Computed values

We ran r²SCAN on tetragonal TiPdCu intermetallic [I4mm] (same cell size and shape as HfPdCu) and found that its density of states within about 0.2 eV of the Fermi energy is 0.552 states/eV per atom, its average electron speed at the Fermi level is 3.251 10⁵ m/s, its isotropically averaged Drude plasma energy is 3.522 eV, its ħω_p,ab is 3.669 eV, its Drude ħω_p (c-axis component) is 3.207 eV and its (ρλ)_avg over directions is 15.88 10⁻¹⁶ Ω m².

When PdGe [P213] is calculated with DFT-LDA, the density of states within about 0.2 eV of the Fermi energy is 0.321 states/eV per atom.

We ran r2SCAN+rVV10 on trigonal Hf6N2O [P-31m] (2.5 GPa) and found that its density of states within about 0.2 eV of the Fermi energy is 0.626 states/eV per atom.

When cubic ruthenium silicide Ru3Si [Fm-3m] is calculated with AM05, the density of states within about 0.2 eV of the Fermi energy is 1.398 states/eV per atom, the average electron speed at the Fermi level is 2.370 10⁵ m/s, the degree of spin polarisation around E_F is 8.42 % and the maximum atom-resolved spin moment is 0.911 μ_B.

We ran LDA (VWN) on tetragonal yttrium palladium telluride YPd5Te [P4/mmm] and found that its density of states within about 0.2 eV of the Fermi energy is 0.418 states/eV per atom.

We ran GGA-PBEsol on In2CoSn [P63/mmc] and found that its density of states within about 0.2 eV of the Fermi energy is 0.729 states/eV per atom, its degree of spin polarisation around E_F is -4.38 % and its maximum atom-resolved spin moment is 0.656 μ_B.

We ran r2SCAN+SOC on hexagonal Ti3Cu4Ga2 intermetallic [P-62m] and found that its density of states within about 0.2 eV of the Fermi energy is 0.579 states/eV per atom.

When tetragonal Mo2RuAg intermetallic [P4mm] is calculated with r²SCAN, the density of states within about 0.2 eV of the Fermi energy is 0.849 states/eV per atom, the average electron speed at the Fermi level is 2.897 10⁵ m/s, the isotropically averaged Drude plasma energy is 3.920 eV, the ħω_p,ab is 4.114 eV, the Drude ħω_p (c-axis component) is 3.500 eV and the (ρλ)_avg over directions is 12.31 10⁻¹⁶ Ω m².

When Cu3SbTe4 [I-42m] is calculated with GGA-PBEsol, the density of states within about 0.2 eV of the Fermi energy is 0.378 states/eV per atom, the G_VRH is 18.49 GPa, the Young's modulus (Voigt–Reuss–Hill average) is 50.12 GPa, the elastic modulus C11 is 75.21 GPa, the elastic modulus C12 is 50.00 GPa and the elastic modulus C13 is 48.72 GPa.

We ran r2SCAN+SOC on LuCuSn [P63/mmc] and found that its density of states within about 0.2 eV of the Fermi energy is 0.300 states/eV per atom.

We ran r²SCAN on tetragonal mercury gallium sulfide HgGaS2 [I4/mcm] (same cell size and shape as InGaS2) and found that its density of states within about 0.2 eV of the Fermi energy is 0.299 states/eV per atom.

When tetragonal CaZnGa2Al intermetallic [I-4m2] is calculated with DFT-LDA, the density of states within about 0.2 eV of the Fermi energy is 0.216 states/eV per atom.

We ran HSE on orthorhombic Ba2PtCu intermetallic [Amm2] and found that its density of states within about 0.2 eV of the Fermi energy is 0.564 states/eV per atom and its average electron speed at the Fermi level is 4.810 10⁵ m/s.

We ran PBEsol+SOC on trigonal CoPdNi4 intermetallic [P3m1] and found that its density of states within about 0.2 eV of the Fermi energy is 1.421 states/eV per atom, its maximum atom-resolved spin moment is 1.732 μ_B and its maximum on-site orbital magnetic moment (absolute value) is 0.075 μ_B.

When rhombohedral zirconium zinc carbide Zr2ZnC [R-3m] is calculated with r²SCAN, the density of states within about 0.2 eV of the Fermi energy is 0.349 states/eV per atom, the average electron speed at the Fermi level is 4.676 10⁵ m/s, the isotropically averaged Drude plasma energy is 3.765 eV, the ħω_p,ab is 4.123 eV, the Drude ħω_p (c-axis component) is 2.919 eV and the (ρλ)_avg over directions is 18.73 10⁻¹⁶ Ω m².

We ran rSCAN on C15 ZrCo2 [Fd-3m] and found that its density of states within about 0.2 eV of the Fermi energy is 1.213 states/eV per atom.

We ran GGA-PBEsol on cubic CaYIr4 intermetallic [F-43m] (+2% isotropic strain within the (001) plane) and found that its density of states within about 0.2 eV of the Fermi energy is 0.904 states/eV per atom, its energy difference ΔE with respect to the unstrained lattice is 11.02 meV/atom and its average in-plane stress (σ_xx + σ_yy)/2 (tensile > 0) is 4.984 GPa.

When tetragonal lutetium cobalt iridium germanide LuCoIrGe2 [I-4m2] is calculated with DFT-LDA, the density of states within about 0.2 eV of the Fermi energy is 0.476 states/eV per atom.

When cubic SrLaAgAl intermetallic [F-43m] (same cell size and shape as SrLaAgSn) is calculated with LAK, the density of states within about 0.2 eV of the Fermi energy is 0.727 states/eV per atom and the average electron speed at the Fermi level is 3.850 10⁵ m/s.

We ran optB88-vdW on rhombohedral manganese nickel molybdenum oxide Mn2NiMoO6 [R3] (remark: doubtful) and found that its density of states within about 0.2 eV of the Fermi energy is 0.602 states/eV per atom, its degree of spin polarisation around E_F is 9.34 % and its maximum atom-resolved spin moment is 3.370 μ_B.

We ran HSE on trigonal WPt2SSe5 [P3m1] and found that its density of states within about 0.2 eV of the Fermi energy is 0.109 states/eV per atom.

When Nb3B4 [Immm] (+4.5% shear strain between [010] and [001]) is calculated with r2SCAN+SOC, the density of states within about 0.2 eV of the Fermi energy is 0.287 states/eV per atom, the energy difference ΔE with respect to the unstrained lattice is 15.85 meV/atom and the τ is 10.77 GPa.

When TaRhPtCu [F-43m] is calculated with HSE, the density of states within about 0.2 eV of the Fermi energy is 0.565 states/eV per atom and the average electron speed at the Fermi level is 4.792 10⁵ m/s.

When tetragonal LaZr2Ir2 intermetallic [I4/mmm] (1 GPa) is calculated with GGA-PBEsol, the density of states within about 0.2 eV of the Fermi energy is 0.718 states/eV per atom.